Calculated properties

C6H6Se6 (space group P21/c) by rVV10 (remark: doubtful) → mean electron effective mass 2.24 electron masses
B-type Y2O3, pressurized to 10 GPa by r2SCAN → mean electron effective mass 1.21 electron masses
MgTl2SiTeSe3 (space group Cm, no. 8) by PBEsol+SOC → mean electron effective mass 0.28 electron masses
Sn2ZrPbO6 (space group P4mm, no. 99), pressurized to 2.5 GPa by HSE06 → mean electron effective mass 0.33 electron masses
K3LuH2F4 (space group C2/m, no. 12) by vdW-DF-C09 (remark: doubtful) → mean electron effective mass 1.35 electron masses
ordered YAl0.25In0.75O3 (space group P-1, no. 2) by r2SCAN → mean electron effective mass 0.42 electron masses
Co2PtSiO4 (space group Fmm2, no. 42) by r2SCAN → mean electron effective mass 2.01 electron masses
ordered Mg0.5Hg0.5GeP2 (space group I-4, no. 82) by r2SCAN → mean electron effective mass 0.13 electron masses
Pb2BiNbO6 (space group R3, no. 146) by r²SCAN+rVV10 → mean electron effective mass 0.83 electron masses
Sr2AuAsO6 (space group C2/m, no. 12) by SCAN (remark: doubtful) → mean electron effective mass 3.13 electron masses
AuAlSiSe4 (space group I-4, no. 82) by PBEsol → mean electron effective mass 0.16 electron masses
C12H6N2O2S (space group P21/c, no. 14), pressurized to 6 GPa by HSE06+D3 → mean electron effective mass 2.58 electron masses
ordered Pb2CdO2Br0.5Cl1.5 (space group P1, no. 1) by HSE06 → mean electron effective mass 0.46 electron masses
CsZn2I5 (space group C2, no. 5) by TASK → mean electron effective mass 0.93 electron masses
Ca3MgO12 (space group C2, no. 5) by vdW-DF3-opt2 → mean electron effective mass 1.88 electron masses
HgO (space group P3221), -1.5% biaxial strain in the (10-10) plane by rev-vdW-DF2 (remark: doubtful: the differences between the cells may be largely numerical noise or rounding) → mean electron effective mass 1.71 electron masses